Calculated properties

Compound & Space group & Case & Method & Remark & Result \\
\hline
TiO2 anatase & - & film orientation: (112), biaxial strain: +3%, space group: C2/c, axes: ideal anatase cell with a ≤ b & DFT-PBEsol & the same calculation in PBEsol on the r2SCAN+rVV10 structure missed its lab check & clamped-ion permittivity ε∞,a 6.87; high-frequency dielectric constant along b 6.87; ε^∞_cc 6.39 \\
bare a-InGaZnO4 & - & surface O atom (bonded to Ga, Zn and In, and to Hf of the adsorbate; 1.7 Å below the adsorbate-free surface's top heavy atom) beside intact adsorbed HfCl4, surface coverage 0.86 nm⁻² & r2SCAN+rVV10 & one small patch, and a learned potential made the glass & interatomic distance between bonded O and Ga atoms 1.92 angstrom; interatomic distance between bonded O and Zn atoms 2.00 angstrom; interatomic distance between bonded O and In atoms 2.40 angstrom; distance from surface O to the bonded Hf atom of the adsorbate 2.23 angstrom \\
amorphous SiO2 with 4.1×10¹⁴ OH/cm² & - & reaction O-[C3H9Si]* + Hf(MeCp)2Me2 → O-Hf(MeCp)2Me* + [C3H9Si]Me (Hf(MeCp)2Me2 = dimethylbis(methylcyclopentadienyl)hafnium) at a full inhibitor layer of (dimethylamino)trimethylsilane (bound by SiMe3(NMe2) + H* → SiC3H9* + C2H7N; 2.8 per nm²), less one molecule per cell,, 1.45 nm² of surface per supercell & HSE06-D3(BJ)//r2SCAN+rVV10 & not checked against measurements; a higher saddle may lie on the way; from a constrained structure, not a true saddle; one patch of a glass that a learned potential made; the slab has a lower form & apparent activation energy relative to the separated reactants 2.56 eV; activation barrier relative to the adsorbed state 3.51 eV \\
beta-WB & - & orientation-averaged, single crystal, diffuse surface scattering (p = 0) & r2SCAN + a Boltzmann size-effect model & not checked against measurements; its bulk resistivity comes from a calculation that missed its lab check & 295 K resistivity of a 5 nm-thick film 20.9 μΩ·cm; 295 K resistivity of a 10 nm-thick film 17.0 μΩ·cm; 295 K resistivity of a 20 nm-thick film 15.1 μΩ·cm; 295 K resistivity of a 50 nm-thick film 13.9 μΩ·cm \\
reaction of liquid water with SiH2(GeH3)-H (a cluster model of SiGe) that breaks the Si-H bond & - & model with 3 extra explicit waters, reacting directly in pure water without forming an adduct & ωB97M-V/C-PCM//B3LYP-D4 & this method missed its lab check; the change with temperature is unreliable & log10 of the reaction rate per bond in 1/s from the Eyring equation for pure water at 80 °C -8.9; log10 of the reaction rate per bond in 1/s from the Eyring equation for pure water at 160 °C -6.4 \\
interstitial Ru solute atom in hydrogen-containing amorphous silicon nitride (SiN:H, 20% H) & - & charge state -1, EF at midgap, averaged over the lowest-energy site of each cell & r2SCAN+rVV10 on r2SCAN geometries & not checked against measurements; the glass is a bond-switching model; the glass settled further in some cells & incorporation energy with respect to bulk Ru 2.32 eV; solution energy (atomic Ru reference) -4.35 eV \\
pristine α-Al2O3(0001) & - & ordered monolayer of the phosphonic acid C12H24F3O3P (R-PO(OH)2 → RPO3H* + H*, R = 12,12,12-trifluorododecyl, H* on a surface anion) & r2SCAN+rVV10 on rev-vdW-DF2 geometries & this kind of calculation missed its lab check; at one density or more, includes a rearrangement of the surface; at one density or more, protons moved, so the layer isn't quite the equation's product & coverage Γ of lowest E per molecule (tested at 2.56, 3.41 and 3.83) 2.56 molecules/nm² \\
AlF3 in the amorphous phase & - & ligand transfer F* + HCl → Cl* + HF, which hands Cl to a top Al atom (originally bonded to 5 F), periodic surface cell, 1.39 nm² in area & transition-state theory on HSE06-D3(BJ)//r2SCAN+rVV10 & r2SCAN+rVV10 missed its lab check on barriers; a higher saddle may lie on the way; one site of one small amorphous model; the barrier may be largely the molecule's release from another site; the products lie above the transition state & log10(rate/s⁻¹) per free site, from the gas at 1 Torr and 150 °C -0.1; log10(rate/s⁻¹) per free site, from the gas at 1 Torr and 250 °C 0.4; log10(rate/s⁻¹) per free site, from the gas at 1 Torr and 350 °C 0.7; base-10 logarithm of the forward rate constant in s⁻¹ at 150 °C, with the adsorbed state as the initial state 2.0; base-10 logarithm of the forward rate constant in s⁻¹ at 250 °C, with the adsorbed state as the initial state 4.1; base-10 logarithm of the forward rate constant in s⁻¹ at 350 °C, with the adsorbed state as the initial state 5.5 \\
Na + Cu system (two neutral atoms in free space) & - & for the lowest-energy unrestricted determinant found & scalar-relativistic r2SCAN & - & total spin squared ⟨S²⟩ at an interatomic distance of 0.45 Å 0.00; total spin squared ⟨S²⟩ at an interatomic distance of 0.5 Å 0.00; total spin squared ⟨S²⟩ at an interatomic distance of 0.6 Å 2.01; total spin squared ⟨S²⟩ at an interatomic distance of 0.7 Å 2.01; total spin squared ⟨S²⟩ at an interatomic distance of 0.8 Å 2.01; total spin squared ⟨S²⟩ at an interatomic distance of 0.9 Å 0.70 \\
the Σ3 (112) twin boundary in B20 CoSi & - & - & LDA + Landauer transport & the same calculation in r2SCAN missed its lab check on pure metals' clean boundaries; sensitive to the cell, as the crystal has few channels; its magnetic state is unsure & specific resistance, ↑ spin channel only 39.9 fΩ m²; specific resistance of the spin-down channel 39.9 fΩ m² \\
the reaction HI* + O* → OH* + I* on Si-terminated NbSi2(10-12) & - & - & optB88-vdW//rev-vdW-DF2 & the same calculation in rev-vdW-DF2 missed its lab check; the surface itself rearranges & activation energy relative to the separately adsorbed reactants 0.05 eV \\
gas-phase dissociative ionization e⁻ + AlMe(nPr) → AlMe⁺ + nPr + 2 e⁻ & - & - & r2SCAN-D4//ωB97X-D3(BJ) & not checked against measurements & thermochemical onset at 0 K 9.31 eV \\
gas-phase reaction RuO2 → RuO + O & - & - & ωB97M-V//PBE0-D3(BJ) & not checked against measurements; spin-orbit coupling is treated only roughly & 298 K enthalpy of reaction 514.5 kJ mol⁻¹ \\
amorphous In2O3 & - & In atom (with a share of the trapped electrons; neighbours O at 2.14, 2.15, 2.17, 2.18 and 2.27 Å; nearest metal In at 3.12 Å; 2.39 Å from the defect) at an O vacancy (charge 0; the missing O was bonded to 3 In; nearest metals In at 1.9 Å, In at 2.4 Å, In at 3.1 Å, In at 3.7 Å and In at 3.8 Å) & LAK on r2SCAN geometries & such values missed their lab check, which had only other elements; a learned potential made the glass; the structure isn't a minimum in HSE06; it may ionize in a larger cell; includes a lasting rearrangement of the glass & ¹¹⁵In nuclear quadrupole coupling constant (C_Q) 174 MHz; quadrupolar asymmetry parameter ηQ 0.86 \\
hydroxyl-covered monoclinic ZrO2(-111) with a bridging OH density of 4.5 × 10¹⁴ cm⁻² & - & N atom (in C12H33HfN4; bonded to 2 C and Hf; one of 2 alike) of reacted Hf(NEtMe)4 (turned into C12H33HfN4 (with H from the slab, on O and Zr)), surface coverage 0.75 nm⁻² & PBEsol ΔSCF on r2SCAN+rVV10 geometries & not checked against measurements; other products may be lower & N 1s core-level shift relative to N bonded to 2 C and one Hf in gas-phase Hf(NEtMe)4 -0.48 eV \\
interstitial H in amorphous In-Ga-Zn oxide (In:Ga:Zn = 1:2:1) & - & mean over sites & DD-PBE0 & a learned potential made the glass; not checked against measurements; in r2SCAN it would probably ionise first at some sites & easiest single-hop barrier for hydrogen migration among the metal cations, charge state -1 0.89 eV \\
the gas-phase reaction Nb((CH3)3CN)(N(CH3)2)3 → Nb((CH3)3CN)(CH3NCH2)(N(CH3)2) + HN(CH3)2 & - & - & PBE0-D3(BJ) & - & imaginary-mode wavenumber at the first-order saddle point, sign dropped 1473 cm⁻¹; length of the breaking C-H bond in the transition state 1.481 angstrom; length of the breaking Nb-N bond in the transition state 2.175 angstrom; nitrogen-hydrogen distance in the activated complex (bond being formed) 1.321 angstrom \\
gaseous GeCl3Br⁻ & - & doublet, anion of: bromotrichlorogermane & ωB97X-D3(BJ) & - & highest Hirshfeld spin population among the chlorine atoms 0.21; integrated spin density on the Br atom (Hirshfeld partitioning) 0.30 \\
amorphous In-Zn mixed oxide with a molar In-to-Zn ratio of 2:1 & - & O atom (bonded to 3 In and 1 Zn at 1.91 to 2.27 Å), quenched sample no. 2, free of defects & HSE06 on r2SCAN geometries & such values missed their lab check; a learned potential made the glass & ¹⁷O NMR quadrupolar coupling parameter C_Q -1.83 MHz \\
GaN & P63mc & As on Ga's site at the I1 stacking fault on (0001), charge 0 & PBEsol on r2SCAN geometries & not checked against measurements & E_seg at the site nearest the fault plane, negative for binding -0.063 eV \\
bare NiAl(110) surface & - & etch step SF6(g) → 2 F (each on 1 Al) + SF4 (on 1 Ni), where the SF4 is held only through its F, with no bond from its S to the surface (SF6 breaking its S-F bond), periodic surface cell, 0.92 nm² in area & transition-state theory on RPBE//r2SCAN+rVV10 & not checked against measurements; a structure isn't fully relaxed & log10(rate/s⁻¹) per free site, from the gas at 1 Torr and 25 °C -3.4; log10(rate/s⁻¹) per free site, from the gas at 1 Torr and 250 °C -0.3; log10(rate/s⁻¹) per free site, from the gas at 1 Torr and 600 °C 1.6 \\
fully strained Si0.75Ge0.25(001)-(2×1) on the Si lattice, Cl-covered, in-plane strain −1.0% & - & reaction SiCl2(g) + Cl* → SiCl3* (insertion in a surface bond) at a surface Si atom, slab model with a 2.36 nm² lateral cell & ωB97M-V//r2SCAN+rVV10 with a CCSD(T) cluster correction & not checked against measurements; one random arrangement of the alloy & E_ads before reaction (negative = bound) -0.28 eV; reaction energy relative to the separated reactants -1.63 eV \\
cleavage of the In–O bond by HCl in water for the In(OH)2(H2O)-OIn(OH)2(H2O) cluster model of In2O3 & - & explicit solvation by 3 extra waters, 1 molar etchant in preassociated form, bond from metal to entering group formed first & ωB97M-V/SMD//B3LYP-D4 & this method missed its lab check; includes the metal's uptake of water; the metal may hold too few waters; forms with a further bridge, which can be much lower, were left out & Eel(reactant complex) − Eel(separated reactants) -160.7 kJ mol⁻¹; electronic energy of the first saddle point (In–Cl bond formation) measured from the separated reactants -147.9 kJ mol⁻¹; electronic energy, with respect to the isolated reactants, of the intermediate with the bond unbroken and a new group other than H2O bound to the metal centre -184.2 kJ mol⁻¹; electronic energy ΔEel of the second TS (H transfer with rupture of the In–O bond) referenced to the infinitely separated reactants -138.9 kJ mol⁻¹; relative electronic energy of the product complex (separated reactants set to zero) -145.2 kJ mol⁻¹ \\
reaction Ru(MeCp)* → Ru* + (MeCp)* on Ru(0001) & - & - & optB88-vdW//rev-vdW-DF2 & this method puts whole depositions too far uphill & reaction energy with each species adsorbed separately 0.14 eV \\